Simulation summary

hybrid DFT (HSE06) predicts that sodium [Im-3m] has a DOS within ~0.2 eV of EF of 0.407 states/eV per atom and a mean carrier speed at the Fermi energy of 12.19 10⁵ m/s.
DFT (PBEsol) predicts that CoGa2(010) [Fddd] (film thickness 4.3 Å) has a DOS within ~0.2 eV of EF of 0.818 states/eV per atom.
TM gives a (010) slab of In3MgSn2 (≈14-Å-thick layer, indices in the ordered crystal's lattice basis) (remark: doubtful) a DOS within ~0.2 eV of EF of 0.501 states/eV per atom.
r2SCAN+rVV10 gives the (001) surface of Ag2Zn8Ga [C2/m] (6.3 Å film) (remark: doubtful) a DOS within ~0.2 eV of EF of 0.248 states/eV per atom.
DFT (r2SCAN) predicts that Au2MgMn(110) [P4/mmm] (film thickness 4.5 Å) (remark: doubtful) has a DOS within ~0.2 eV of EF of 0.485 states/eV per atom and a DOS spin polarization near EF of -23.92 %.
DFT (PBEsol) gives Co2Ga2Sn [P-3m1] a DOS within ~0.2 eV of EF of 0.727 states/eV per atom.
DFT (r2SCAN) gives Mo6V(0001) [R-3m] (film thickness 18.8 Å) a DOS within ~0.2 eV of EF of 0.566 states/eV per atom.
DFT (PBEsol) gives the (100) surface of TaAu5 [C2/m] (11.9 Å film) a DOS within ~0.2 eV of EF of 0.460 states/eV per atom.
DFT (r2SCAN) predicts that Cr3Si4(110) [I4/mmm] (film thickness 4.3 Å) has a DOS within ~0.2 eV of EF of 0.430 states/eV per atom, a DOS spin polarization near EF of -13.01 % and a maximum site-projected spin moment of 1.813 Bohr magnetons.
DFT (PBEsol) predicts that Ca2Cu2Ga(100) [C2/c] (film thickness 13.7 Å) has a DOS within ~0.2 eV of EF of 0.531 states/eV per atom.
mBEEF gives CoNi2Sn4(001) [C2/m] (film thickness 15.0 Å) a DOS within ~0.2 eV of EF of 0.502 states/eV per atom.
DFT (PBEsol) gives Ag8Y(100) [I4/mmm] (film thickness 8.8 Å) (remark: doubtful) a DOS within ~0.2 eV of EF of 0.478 states/eV per atom.
DFT (r2SCAN) predicts that Au2InZn2(100) [P4/mbm] (film thickness 11.7 Å) has a DOS within ~0.2 eV of EF of 0.328 states/eV per atom.
DFT (PBEsol) predicts that CoInSc3(10-10) [P6_3/mmc] (film thickness 11.8 Å) has a DOS within ~0.2 eV of EF of 0.932 states/eV per atom.
DFT (r2SCAN) gives the (001) surface of YRh2Zn4 [P42/mnm] (10.3 Å film) a DOS within ~0.2 eV of EF of 0.426 states/eV per atom.
DFT (r2SCAN) predicts that AuV6(10-10) [R-3] (film thickness 6.4 Å) has a DOS within ~0.2 eV of EF of 1.171 states/eV per atom.